Task: estimate the r2SCAN+rVV10 result for a vacuum-separated Hf₀.₅Zr₀.₅O₂ (110) slab containing 8 cation layers and constructed from the monoclinic structure (space group P21/c) (Hf and Zr in alternate planes, with 2 × (O replaced by 2 F) on each face per 38 Å² cell) (remark: not checked against measurements).
Answer: surface excess stress parallel to the cell edge of length 5.27 Å (positive values indicate tension) -0.06 N/m, surface stress component perpendicular to the 5.27 Å axis (positive in tension) -0.51 N/m and magnitude of the surface stress f_xy (x along the 5.27 Å cell edge) 0.10 N/m